Simulation summary

When the reaction N-H* + RuCp2 → N-Ru(C5H5)* + CpH (RuCp2 = bis(cyclopentadienyl)ruthenium) on NH2-covered SiO2(101) in the α-cristobalite phase with an areal density of 4.9 NH2/nm² (1.63 nm² supercell) is calculated with r²SCAN+rVV10 (remark: the slab has a lower form; the surface is metastable, as it has a lower form), the qB(reacting N, TS) from Bader charge analysis is -1.60 e, the qB(reacting H, TS) from Bader charge analysis is 0.31 e and the qB(reacting Ru, TS) from Bader charge analysis is 0.81 e. When the reaction [C6H6N]H* + Ru(EtCp)2 → [C6H6N]Ru(EtCp)* + EtCpH (Ru(EtCp)2 = bis(ethylcyclopentadienyl)ruthenium) at a full inhibitor layer of aniline (bound by aniline → aniline*; 3.3 per nm²), less one molecule per cell, on amorphous HfO2 slab terminated by 6.7 F per nm² (1.19 nm² supercell) is calculated with r²SCAN+rVV10 (remark: an unconfirmed saddle; one patch of a glass that a learned potential made; other bonds change too; the slab has a lower form), the qB(reacting N, TS) from Bader charge analysis is -1.13 e, the qB(reacting H, TS) from Bader charge analysis is 0.32 e, the qB(reacting Ru, TS) from Bader charge analysis is 0.76 e and the qB(reacting C, TS) from Bader charge analysis is -0.18 e. When the reaction [C6H5N]H* + Ru(EtCp)2 → [C6H5N]Ru(EtCp)* + EtCpH (Ru(EtCp)2 = bis(ethylcyclopentadienyl)ruthenium) at a full inhibitor layer of aniline (bound by aniline → C6H6N* + H*; 2.7 per nm²) on bare amorphous Al2O3 surface (1.11 nm² supercell) is calculated with r²SCAN+rVV10 (remark: an unconfirmed saddle; one patch of a glass that a learned potential made), the qB(reacting N, TS) from Bader charge analysis is -1.60 e, the qB(reacting H, TS) from Bader charge analysis is 0.27 e, the qB(reacting Ru, TS) from Bader charge analysis is 0.73 e and the qB(reacting C, TS) from Bader charge analysis is -0.27 e. We ran r²SCAN+rVV10 on the reaction N-H* + RuCp2 → N-Ru(C5H5)* + CpH (RuCp2 = bis(cyclopentadienyl)ruthenium) on amorphous Si3N4 with F and NH surface densities of 4.3 and 4.3 nm⁻², respectively (1.16 nm² supercell) (remark: one patch of a glass that a learned potential made; the slab has a lower form) and found that its qB(reacting N, TS) from Bader charge analysis is -2.04 e, its qB(reacting H, TS) from Bader charge analysis is 0.34 e and its qB(reacting Ru, TS) from Bader charge analysis is 0.78 e. When the reaction Mo(MeCp)(CO)2(NO) → O* + C8H7MoNO2* (Mo(MeCp)(CO)2(NO) = dicarbonyl(methylcyclopentadienyl)(nitrosyl)molybdenum) at a full inhibitor layer of aniline (bound by aniline → C6H6N* + ½ H2; 4.5 per nm²), less one molecule per cell, on clean (100) surface of TiN (1.78 nm² supercell) is calculated with r²SCAN+rVV10, the qB(reacting N, TS) from Bader charge analysis is -0.84 e and the qB(reacting O, TS) from Bader charge analysis is -0.90 e.